In the lab, PtTe2 (P-3m1) shows a formation enthalpy of -14 kcal/mol (298 K). When platinum ditelluride (PtTe2) (space group #164) is calculated with r²SCAN+rVV10, the formation enthalpy is -0.43 eV per atom.

When In3Se2 (space group R-3m) is calculated with r2SCAN, the lowest principal value of ρe-ph at 300 K from r2SCAN with any correction for spin-orbit interaction is 41.48 uOhm cm.

When Pd8In2Te (space group P4/mmm) is calculated with r2SCAN, the magnetic moment per atom is 0.00 Bohr magnetons per atom.

When ScTiSb (space group #139) is calculated with r²SCAN+rVV10, the formation enthalpy is -0.82 eV per atom.